DFT results

HCHO adsorbed on Ir(111) precovered with 1.9 (EtCp) per nm² (1.61 nm² cell) was studied in optB88-vdW//rev-vdW-DF2 (remark: the same calculation in rev-vdW-DF2 missed its lab check on clean surfaces), where its adsorption energy (negative values indicate binding) equals -0.99 eV.